crystal, symmetry, case, method, remark, result
monoclinic hafnium oxide, P2_1/c, "Lu-vacancy pair (LuHf–VO), at the O site with 3 Hf neighbors (average distance 2.08 Å), spin moment 0 μB in the +1 charge state and 1 μB in the 0 charge state, with the 0 charge state in a metastable structure", DD-r²SCAN, the host also self-traps holes; such values missed their lab check, emission width at 0 K (hole capture at charge 0) 0.52 eV
hexagonal tungsten carbide, P-6m2, "sulfur trapped by the carbon vacancy, S coordinated by 6 W and 8 C, vacancy formation energy included, S referenced to S2 gas and removed C to elemental C", r²SCAN, not checked against measurements, solution energy (without zero-point energy) 0.22 eV; solution energy (with zero-point energy) 0.28 eV
gas-phase dissociation CrO2H(OiPr) → Cr(O)H(OiPr) + O, -, -, CCSD(T)//ωB97X-D3(BJ), not checked against measurements; some of this molecule's thresholds have a large triples correction, bond dissociation energy at 0 K 5.25 eV
"bare Ge(100), with buckled dimers (p(2×2))", -, "surface Ge atom (bonded to 3 Ge, and to N of the adsorbate; 0.3 Å below the adsorbate-free surface's top heavy atom) beside reacted Ta(NMe2)5 (split into C8H24N4Ta (on Ge) and C2H6N (on Ge)), coverage 0.78 per nm²", r²SCAN ΔSCF on r²SCAN+rVV10 geometries, "its lab check passed, but had no case like this; a 3p hole stands in for the 3d one; other products may be lower", "core-level Ge 3d5/2 binding energy (from the vacuum level of the adsorbate-free surface, calibrated to one measured line) 33.79 eV; core-level Ge 3d5/2 binding-energy shift (relative to the substrate's own line) -0.01 eV; initial-state part of the Ge 3d5/2 shift (relative to the substrate's own line) -0.19 eV; final-state (screening) part of the Ge 3d5/2 shift (relative to the substrate's own line) 0.18 eV"
oxygen vacancy with 2 neighboring O replaced by 2 N near the interface between amorphous SiO2 and amorphous InGaZnO4 (model 2), -, at a depth of 1.3 Å in amorphous InGaZnO4 from interface 2, HSE, one site in one model; the defect moves or rebonds away from this site; this method missed its lab check, isotropic N-14 hyperfine coupling of the atom with the most spin (charge state +5) 24.0 MHz
dissociation of adsorbed cyclo[CHCHCHCHCHCHCHCH] into adsorbed cyclo[CCHCHCHCHCHCHCH] and adsorbed H on the Al/Cu-terminated η2-CuAl(001) slab (axis convention b < c < a), -, -, rev-vdW-DF2, this method missed its lab check; a much lower path may exist, activation barrier from the adsorbed reactant 1.84 eV; energy of the transition state relative to the gas-phase reactant -0.69 eV
amorphous indium-gallium oxide (1:2 In:Ga), -, "Ga atom (bonded to 4 O; 3.72 Å from the defect) at an O vacancy holding one H (charge -1; as H on metal; the missing O was bonded to 2 In and 2 Ga; nearest metals In at 1.8 Å, Ga at 2.0 Å, In at 2.1 Å, Ga at 2.5 Å and Ga at 3.7 Å)", LAK on r²SCAN geometries, "such values missed their lab check; a learned potential made the glass; metals trap two of the electrons, and in HSE06 such forms are almost never as stable as charge +1", quadrupole coupling C_Q of ⁷¹Ga -17.0 MHz
surface formed by adsorbing HBr on bare GaN(10-10) at an areal density of 9.1 nm⁻², -, 0.99 nm² supercell, r²SCAN+rVV10, "a rebuilt layer, which a real surface needn't reach; from a provisional projection", mean H-N ICOHP (added H bonded to 1 N) -8.64 eV; mean H-N bond order ICOBI (added H bonded to 1 N) 0.83